Simulation summary

Compound; Case; Method; Remark; ⁷¹Ga quadrupole coupling constant (C_Q) [MHz]
amorphous 5:1:3 indium-gallium-zinc oxide; "Ga atom (bonded to 5 O; 2.37 Å from the defect) at interstitial H (charge -1; as H on metal; nearest metals Zn at 1.7 Å, Zn at 1.9 Å, In at 2.3 Å, Ga at 2.4 Å and Zn at 3.1 Å)"; HSE06 on r2SCAN geometries; "such values missed their lab check; a learned potential made the glass; usually not the lowest form at this charge"; 21.9